DFT results

[LDA] Ru₃Co₄ [C2/m]: formation enthalpy = 0.15 eV per atom
[LDA] WMo [P2/m] (remark: doubtful: it includes the strain energy of another functional's geometry): formation enthalpy = 0.00 eV per atom